Computed values

pyrophanite (MnTiO3) (R-3) was studied in r2SCAN, where its mean free path above which phonons carry half of the heat at 300 K (Boltzmann transport, r²SCAN) equals 44.0 nm and its four-phonon contribution to the total scattering rate of heat-carrying phonons at 300 K (BTE, r2SCAN) equals 6.2 %. Within r2SCAN, Na2MnCl4 (Pbam) is found to have a mean free path above which phonons carry half of the heat at 300 K (Boltzmann transport, r²SCAN) of 4.7 nm and a four-phonon contribution to the total scattering rate of heat-carrying phonons at 300 K (BTE, r2SCAN) of 17.0 %. La2ZrO5 (Pnma) was studied in r2SCAN, where its mean free path above which phonons carry half of the heat at 300 K (Boltzmann transport, r²SCAN) equals 15.1 nm, its direction-averaged phonon thermal conductivity of the isotopically pure crystal at 300 K from the Boltzmann transport equation with r2SCAN equals 1.79 W m⁻¹ K⁻¹ and its four-phonon contribution to the total scattering rate of heat-carrying phonons at 300 K (BTE, r2SCAN) equals 18.9 %. spinel ZnMn2O4 was studied in r2SCAN, where its mean free path above which phonons carry half of the heat at 300 K (Boltzmann transport, r²SCAN) equals 123.1 nm and its four-phonon contribution to the total scattering rate of heat-carrying phonons at 300 K (BTE, r2SCAN) equals 6.0 %. Mn3Si2Se6 (P-31c) was studied in r2SCAN, where its mean free path above which phonons carry half of the heat at 300 K (Boltzmann transport, r²SCAN) equals 21.1 nm and its four-phonon contribution to the total scattering rate of heat-carrying phonons at 300 K (BTE, r2SCAN) equals 7.4 %. Within r2SCAN+rVV10, In2PbTe (I-42d) is found to have a mean free path above which phonons carry half of the heat at 300 K (Boltzmann transport, r²SCAN) of 13.9 nm and a four-phonon contribution to the total scattering rate of heat-carrying phonons at 300 K (BTE, r2SCAN) of 33.9 %. Within r2SCAN+rVV10, Bi4Te3Se3 (R3m) is found to have a mean free path above which phonons carry half of the heat at 300 K (Boltzmann transport, r²SCAN) of 38.5 nm, a direction-averaged phonon thermal conductivity of the isotopically pure crystal at 300 K from the Boltzmann transport equation with r2SCAN of 1.59 W m⁻¹ K⁻¹ and a four-phonon contribution to the total scattering rate of heat-carrying phonons at 300 K (BTE, r2SCAN) of 6.9 %. Within r2SCAN, Ba4In2O (I41/amd) is found to have a mean free path above which phonons carry half of the heat at 300 K (Boltzmann transport, r²SCAN) of 5.2 nm and a four-phonon contribution to the total scattering rate of heat-carrying phonons at 300 K (BTE, r2SCAN) of 12.0 %.